{"compound": "diamond cubic Si", "space_group": "Fd-3m", "system": "Al on Si's site next to Ga on Si's site, charge -1, spin 1/2, about C3v symmetry, nucleus: Si with 3 Si at 2.34 to 2.35 Å and 1 Al at 2.41 Å, 4.04 Å from the atom with the most spin, mean of 3 alike", "method": "DD-PBE0 on HSE06 geometries", "remark": "the isotropic part lacks core polarization", "isotropic ²⁹Si hyperfine coupling a [MHz]": -8.14, "axial ²⁹Si hyperfine coupling b (A∥ = a + 2b) [MHz]": -2.71}
{"compound": "RuO4 adsorption complex on hydroxylated m-HfO2(-111) (2.3 terminal OH/nm², 2.3 bridging OH/nm², 2.3 H2O/nm²)", "system": "coverage 0.76 per nm², intact", "method": "r2SCAN+rVV10", "remark": "not checked against measurements; a bond of the surface opens", "adsorption energy (negative if bound) [eV]": -1.01}
{"compound": "gas-phase dissociation HiPr-fmd⁺ → (CH3)2CHNHCHNC(CH3)2 + H⁺", "system": "parent molecule: N,N'-diisopropylformamidine", "method": "ωB97M-V//ωB97X-D3(BJ)", "remark": "not checked against measurements", "dissociation energy at 0 K [eV]": 9.18}
{"compound": "amorphous In-Ga-Zn oxide (In:Ga:Zn = 3:1:2)", "system": "H atom (neighbours In at 1.82 Å (which has 4 O), In at 1.94 Å (4 O); nearest O at 2.58 and 2.58 Å) at an O vacancy holding one H (charge +1; as H on metal; the missing O was bonded to 3 In and 1 Ga; nearest metals In at 2.0 Å, In at 2.2 Å, In at 2.3 Å, Ga at 2.8 Å and Zn at 3.2 Å)", "method": "HSE06 on r2SCAN geometries", "remark": "such values missed their lab check, which had only other elements; a learned potential made the glass", "quadrupole coupling C_Q of ²H [MHz]": 0.053, "field-gradient asymmetry η": 0.60}
{"compound": "the gas-phase dissociative electron attachment e⁻ + SnMe3(NCO) → SnMe2(NCO) + CH3⁻", "method": "ωB97M-V//ωB97X-D3(BJ)", "remark": "not checked against measurements", "thermochemical threshold energy at 0 K [eV]": 2.91}
{"compound": "single gas-phase pair of neutral Li and Ga atoms", "system": "lowest electronic state found, relative to the separate atoms", "method": "scalar-relativistic Hartree-Fock", "remark": "not checked against measurements", "interaction energy (0.7 Å apart) [eV]": 77.38, "interaction energy (0.8 Å apart) [eV]": 47.86, "interaction energy (0.9 Å apart) [eV]": 30.88, "interaction energy (1 Å apart) [eV]": 20.79, "interaction energy (1.1 Å apart) [eV]": 14.50, "interaction energy (1.2 Å apart) [eV]": 10.36}
{"compound": "2H-aluminum nitride", "system": "phosphorus dopant on an aluminum site, charge +2, no free-carrier scattering, 1e20 defects/cm³, averaged over directions", "method": "PBEsol (partly with r2SCAN force constants) + T-matrix and Boltzmann transport", "remark": "the same calculation in r2SCAN missed its lab check on dopants that give free carriers; the defect's scattering is probably a little low", "reduction of the lattice thermal conductivity at 300 K [%]": 25, "added thermal resistivity at 300 K [m K/kW]": 1.1}
{"compound": "aluminum (Al)", "space_group": "Fm-3m", "system": "complex of substitutional Ti_Al with off-centre F_Al, 108-site supercell, 2.12 Å apart, on lattice sites 2.82 Å apart, sharing 2 host neighbours, F beside 2 Al", "method": "r2SCAN meta-GGA", "remark": "this method missed its lab check on indium's pairs in Cu and Ag; may include binding to the vacancy beside F; the interaction reaches far, so further shells and periodic images may matter", "binding energy (positive if they attract) [eV]": -0.132}
{"compound": "methylated amorphous SiO2 (a model of SiOCH), with 2.8 Si-CH3 and 1.4 OH per nm²", "system": "bis(tert-butylimido)bis(dimethylamido)molybdenum adsorbed, 1.45 nm² cell", "method": "ωB97M-V//r2SCAN+rVV10", "remark": "not checked against measurements; one patch of a glass that a learned potential made; the slab may have a lower form", "molecular adsorption energy (negative if bound) [eV]": -1.11}
{"compound": "gas-phase dissociative electron attachment e⁻ + Hf(NMe2)2(OH)2 → Hf(NMe2)(OH)2⁻ + NMe2", "method": "B2GP-PLYP-D3(BJ)//ωB97X-D3(BJ)", "remark": "not checked against measurements", "thermochemical threshold energy at 0 K [eV]": 3.66}
{"compound": "α-aluminum trifluoride", "system": "interstitial nickel atom", "method": "r2SCAN meta-GGA", "remark": "a lower state may be missing", "unpaired electrons (charge +2)": 2, "unpaired electrons (charge +1)": 1, "unpaired electrons (charge 0)": 0.0, "unpaired electrons (charge -1)": 1, "unpaired electrons (charge -2)": 0.0, "local moment on the Ni atom (charge +2, in its PAW sphere) [μB]": 1.77}
{"compound": "β-Si3N4(0001) surface with 6.0 NH2 and 6.0 NH groups per nm²", "system": "surface N atom (bonded to 2 H and Si, and to Hf of the adsorbate; donating an H bond to N; 0.1 Å above the adsorbate-free surface's top heavy atom; one of 3 alike) beside the adsorbed product of the step N-HfCl3* + N2H4 → N-HfCl2(NHNH2)* + HCl (earlier: HfCl4 binds at N-H and loses Cl as HCl), coverage 0.67 per nm²", "method": "r2SCAN+rVV10", "remark": "the product may have lower forms", "shortest bond length N-H [Å]": 1.01, "longest bond length N-H [Å]": 1.02, "bond length N-Si [Å]": 1.74, "bond length N-Hf (to the adsorbate) [Å]": 2.43, "hydrogen-bond length from H to its acceptor (donated to N) [Å]": 2.25}
{"compound": "clean Cu(111) surface", "system": "reaction HfCl4 → HfCl3* + Cl* at a full inhibitor layer of butylamine (bound by BuNH2 → C4H10N* + ½ H2; 6.1 per nm²), 1.48 nm² cell, gas at 10 Pa", "method": "transition-state theory on rev-vdW-DF2//r2SCAN+rVV10", "remark": "not checked against measurements; a product has no bond to the surface, and might desorb; an inhibitor lifts off the surface, over an unknown barrier; from a constrained structure, not a true saddle; includes a rearrangement of the surface; the inhibitors move aside, over an unknown barrier; with estimated vibrations", "log10 of the reverse rate constant in s⁻¹ (250 °C)": -0.1}
{"compound": "SiH3SiH2/Si-terminated TaSi2(10-12) with an I precoverage of 6.5 nm⁻²", "system": "1.53 nm² cell", "method": "r2SCAN+rVV10//rev-vdW-DF2", "remark": "the same calculation in rev-vdW-DF2 missed its lab check on clean surfaces; the surface itself rearranges; an adsorbed state may be short-lived; the search may have missed a lower arrangement of the layer", "formation energy (against SiH4(g) and H2(g)) [eV]": 0.69, "change in adsorption energy from the clean surface (positive if weaker) [eV]": 2.25}
{"compound": "gaseous MgHEt", "system": "name: ethylhydridomagnesium", "method": "PBE0-D3(BJ)//ωB97X-D3(BJ)", "remark": "not checked against measurements", "vertical ionization energy [eV]": 8.39, "adiabatic ionization energy [eV]": 7.85}
{"compound": "amorphous In-Ga-Zn oxide (In:Ga:Zn = 1:1:4)", "system": "Zn atom (bonded to 4 O; 3.40 Å from the defect) at an O vacancy holding one H (charge +1; as H on metal; the missing O was bonded to 1 Ga and 3 Zn; nearest metals Ga at 1.7 Å, Zn at 1.9 Å, Zn at 2.5 Å, Zn at 2.6 Å and Zn at 3.2 Å)", "method": "HSE06 on r2SCAN geometries", "remark": "such values missed their lab check; a learned potential made the glass; includes a lasting rearrangement of the glass", "quadrupole coupling C_Q of ⁶⁷Zn [MHz]": 18.8}
{"compound": "the gas-phase dissociative electron attachment e⁻ + HfF2(OH)2 → HfF2(OH)⁻ + OH", "method": "r2SCAN-D4//ωB97X-D3(BJ)", "remark": "not checked against measurements", "thermochemical threshold energy at 0 K [eV]": 4.83}
{"compound": "free-standing (0001) film of 8 cation layers cut from layered hexagonal (P63/mmc) ZnO", "system": "indexed on a 3.4 × 3.4 × 4.4 Å cell, bare", "method": "r2SCAN+rVV10", "remark": "not checked against measurements", "mean cation Bader charge in cation layer 1 (counted from the surface, mean of both faces) [e]": 1.27, "mean cation Bader charge in cation layer 2 (counted from the surface, mean of both faces) [e]": 1.29, "mean cation Bader charge in cation layer 3 (counted from the surface, mean of both faces) [e]": 1.29, "mean cation Bader charge in cation layer 4 (counted from the surface, mean of both faces) [e]": 1.29}
{"compound": "Br2 adsorbed on fluorinated α-Al2O3(0001), with 15.3 bridging F per nm²", "system": "coverage 0.73 per nm², intact", "method": "ωB97M-V//r2SCAN+rVV10", "remark": "not checked against measurements", "adsorption energy (negative if bound) [eV]": -0.23}
{"compound": "a-InGaZnO4 (6.9 OH/nm²)", "system": "F atom (bonded to Ga of the surface; accepting an H bond from O) of reacted NF3 (split into FNO (with O from the slab, with no bond to the surface), F (on Ga and Zn) and F (on Ga)), coverage 0.86 per nm²", "method": "PBEsol ΔSCF on r2SCAN+rVV10 geometries", "remark": "its lab check passed, but had no case like this; one small patch, and a learned potential made the glass; the surface is metastable, as it has a lower form; other products may be lower", "core-level F 1s binding energy (from the vacuum level of the adsorbate-free surface, calibrated to one measured line) [eV]": 689.13}
{"compound": "electron-induced cleavage of a free NbO2(OH) molecule into neutral NbO2, the OH⁺ fragment ion and 2 outgoing electrons", "method": "r2SCAN-D4//ωB97X-D3(BJ)", "remark": "not checked against measurements", "thermochemical threshold energy at 0 K [eV]": 17.84}
{"compound": "beta-gallia", "space_group": "C2/m", "system": "phosphorus dopant on an oxygen site, charge 0, spin 1/2, on the O site with 3 Ga at a mean 1.91 Å, about Cs symmetry, nucleus: P with 3 Ga at 2.20 to 2.28 Å, part of the defect and with the most spin", "method": "HSE06 hybrid DFT", "remark": "this charge is never the stable one", "net spin on the atom (in its Voronoi cell) [electrons]": 0.666, "net s spin on the atom (in its PAW sphere) [electrons]": 0.024, "net p spin on the atom (in its PAW sphere) [electrons]": 0.378, "net d spin on the atom (in its PAW sphere) [electrons]": -0.001}
{"compound": "CsCl-type RhAl(110) with a thin melt-quenched Al2O3 cap", "system": "layer of 50 atoms per nm², mean of 2 samples, 100 Å² surface cell", "method": "r2SCAN + Boltzmann transport", "remark": "this method missed its lab check on pure metals; a learned potential made the layer; a wider cell would probably scatter more", "diffuseness 1 - p of electron scattering (share of drift momentum lost, 0 if specular)": 0.355, "added resistivity times thickness per surface of a thick film (averaged over current directions) [μΩ cm nm]": 10.06, "added resistivity times thickness per surface of a thick film (current along [001]) [μΩ cm nm]": 11.96, "added resistivity times thickness per surface of a thick film (current along [1-10]) [μΩ cm nm]": 8.19}
{"compound": "tetragonal (P42/nmc) ZrO2 with Al on 12.5% of the cation sites and Ta on 12.5% of the cation sites", "system": "stress-free, one quasi-random Zr24Al4Ta4O64 cell", "method": "r2SCAN+rVV10", "remark": "this method missed its lab check; the tetragonal cell is distorted, and is tetragonal only on average; the cell is held, and may deform if free", "mean static permittivity (at fixed strain)": 41.9, "lowest principal static permittivity (at fixed strain)": 19.3, "middle principal static permittivity (at fixed strain)": 46.2, "highest principal static permittivity (at fixed strain)": 60.3}